| Crystal | Space group | Case | Functional | Remark | Result |
|---|---|---|---|---|---|
| Zr3Ru4Ga | R-3m, No. 166 | - | r2SCAN | - | a-axis length 4.522 Å; c 22.13 Å |
| In4Ga2PAs5 | Pmm2, No. 25 | neutral arsenic vacancy (V_As) (site 2 of 5), 24-atom cell | HSE06 | - | theoretical max. energy gap near E_F 0.352 eV; theoretical HOMO-LUMO gap 0.000 eV |
| (100) ordered CdS0.8Se0.2 surface | I-4, No. 82 | 18.6 Å film | HSE06 | - | valence band maximum below the vacuum level 6.40 eV |
| Ba3Sr2SnS6 | C2 | - | HSE06 | - | mean bond length at the Ba site for 6-fold coordination 3.158 Å; mean bond length at the Sr site for 6-fold coordination 3.053 Å |
| BaCu2Ge | C2/m, No. 12 | - | HISS | - | volume 22.4 A^3/atom |
| CoCu | R-3m, No. 166 | - | SevenNet-0 (machine-learned potential) | - | bulk modulus K 173 GPa |
| Hf2S (dihafnium sulfide) | P63/mmc, No. 194 | cobalt substitutional on hafnium (Co_Hf), 1 in 16 | HSE06 | - | DOS near E_F (about ±0.4 eV) 0.199 states/eV per atom; spin polarisation of the electronic states near the Fermi level -4.61 %; total spin moment per cell 2.235 μ_B; largest atomic spin magnetic moment 2.290 μ_B |
| Sr3RhN3 | P63/m, No. 176 | neutral rhodium vacancy (V_Rh), 28-atom cell | r2SCAN+SOC | - | DOS near E_F (about ±0.4 eV) 0.710 states/eV per atom |
| Mg8Rh2Au | P-1 | neutral H interstitial, 33-atom cell | HSE06 | - | DOS near E_F (about ±0.4 eV) 0.275 states/eV per atom |
| (001) Nb4O5 surface | P42/nmc, No. 137 | 9.6 Å film | PET-OMat-S (machine-learned potential) | - | γ_surf 1.66 J/m^2 |
| Zn4SbPN6 | Cm | - | rev-vdW-DF2 | doubtful: it includes the strain energy of another functional's geometry | mixing energy relative to Zn2PN3 and Zn2SbN3 in the Cmc21 structure 19.50 meV atom⁻¹ |
| BaBOF3 | P21/c, No. 14 | selenium substitutional on fluorine (Se_F) (site 2 of 3), 1 in 24 | PBEsol | - | total spin moment per cell 1 μ_B |